Calculated properties

ordered Ba0.75Sr0.25MoO4 (P1), biaxial ε∥ = +0.75%, (010) plane by DFT (PBEsol) -> calculated minimum direct band gap 3.939 eV
ordered Ge0.5Si0.5O2 (P-421m), uniaxial [001] strain of +1.5%, laterally clamped by DFT (PBEsol) -> lowest Γ-point phonon frequency excluding acoustic modes (imaginary reported as negative) 193.5 cm⁻¹, average ε∞ 3.966, n∞ (orientational average) 1.992, optical birefringence (extraordinary minus ordinary) 0.077
gadolinium thallium silicide Gd2TlSi3 (Fddd) by PBE+U -> unit cell dimension a 8.208 Å, unit-cell edge length b 15.98 Å, unit cell dimension c 16.32 Å
Na2CoSe2O8 (C2/c) by PBE+U -> mean atomic volume 14.2 Å³/atom
Ge2Sc2Te5 (R3m) by AM05 (remark: doubtful) -> density of states within about 0.2 eV of the Fermi energy 0.208 states/eV per atom
cadmium gallate spinel by DFT (PBEsol) -> unit cell dimension a 8.637 Å, density ρ 6.513 g cm⁻³, avg. NN distance rNN 2.034 Å; vs measured: a = 8.59 Å (spinel), density 6.62 g/cm³ (spinel, X-ray density)
zirconium niobium nitride Zr2Nb3N5 (I4/mmm) by DFT (PBEsol) -> formation energy from the elements -1.50 eV/atom
InGaS2, sheet, on the lattice of InGaSe2 by rSCAN (remark: doubtful) -> VBM depth below vacuum 6.36 eV
Eu-Li-Ag compound EuLi2Ag3 (Cmmm) by SevenNet-0 (machine-learned potential) -> mean atomic volume 21.1 Å³/atom
Fe-Pt-Ni compound FePtNi6 (Pmm2) by DFT (PBEsol) -> density of states within about 0.2 eV of the Fermi energy 1.253 states/eV per atom, spin polarization around the Fermi energy -69.32 %, highest spin magnetic moment among all atomic sites 2.859 μB
CoAgGaSb (Pmn21) by DFT (PBE) -> mean atomic volume 17.6 Å³/atom
Nb2MoVS8 (Pm) by DFT (PBEsol) -> average S-site bond length (3 nearest neighbors) 2.392 Å
cadmium indium scandium oxide CdInScO4 (R3m) by DFT (PBEsol) -> formation energy from the elements -2.14 eV/atom
Ga2AlP2Sb (Imm2) by DFT-LDA (remark: without LO-TO splitting) -> highest optical phonon frequency at Γ 414 cm⁻¹
Cd2HgS3 (Imm2) by Stillinger-Weber (force field) -> mean atomic volume 24.9 Å³/atom
Bi2S3 (bismuth sulfide), two-dimensional structure by r2SCAN meta-GGA -> VBM depth below vacuum 6.66 eV